Calculated properties

## monoclinic GaAl2P2As [Cm], neutral P vacancy (next to 2 Al and 2 Ga), 36-atom cell, from the pure elements
DFT-r2SCAN results
E_form: 4.23 eV

## Ta5NbC6 [P-3m1], neutral Ta vacancy (site 2 of 3), 48-atom cell, from the pure elements
MACE-MPA-0 (machine-learned potential) results
E_form: 3.93 eV

## HfMnInS3 [Cmcm], neutral In vacancy, 36-atom cell, from the pure elements
DFT-PBEsol results
remark: not the ground state
E_form: 0.23 eV

## Sr3CuSn3 [P-1], neutral H interstitial, 28-atom cell, from the pure elements
optPBE-vdW results
remark: doubtful: it includes the strain energy of another functional's geometry
E_form: -0.06 eV